RPBE predicts that a (0001)-oriented surface of hexagonal Mn3Ir [P63/mmc] has an adsorption energy of H by RPBE of -0.50 eV, an adsorption energy of S by RPBE of -1.901 eV and an adsorption energy of H less that of S by RPBE of 1.40 eV.
r²SCAN+rVV10 gives monoclinic ZrSnO4 [P2/c] a computed band gap of 4.2 eV.